Within DFT (PBEsol), InAlAsSb in R3m is found to have an atomic volume of 29 A^3/atom.

Ga4Se3S in P3m1 was studied in r2SCAN+rVV10, where its directionally averaged hole effective mass (harmonic mean) equals 0.355 mₑ.

Within DFT (PBE), cubic lanthanum aluminate in Pm-3m (+1.5% uniaxial strain along [110]) is found to have an effective mass of electrons of 0.57 mₑ.

SrZrO2S in P4/mmm was studied in MACE-MPA-0 (machine-learned potential), where its E_f equals -2.7 eV per atom.

Within DFT (PBEsol), monoclinic HfO2 in P21/c (+3% biaxial strain in the (001) plane) is found to have a longest center-to-vertex distance in the Hf coordination polyhedron of 2.285 Å and a strain perpendicular to the (001) plane of -2.456 %.

Sr2TiMnO6 in P4/mmm was studied in LAK (remark: not the ground state; doubtful: it includes the strain energy of another functional's geometry), where its E_f equals -3.0 eV per atom.

CdCrSe2 in R3m (-2% uniaxial strain along [11-20]) was studied in DFT (PBE), where its magnetic moment equals 1.0 μB per atom.

Pb3CdS4 in Pmmm was studied in DFT (PBE), where its frequency of the lowest Γ-point optical mode (negative values denote imaginary frequencies) equals -54.83 cm⁻¹.